DFT results

Cu₄Ni₂SiGeO₁₀ [Cm] / r2SCAN+rVV10 (remark: doubtful: it includes the strain energy of another functional's geometry) / energy of mixing from Cu2NiSiO5 and Cu2NiGeO5 in the C2/m structure 1.544 meV/atom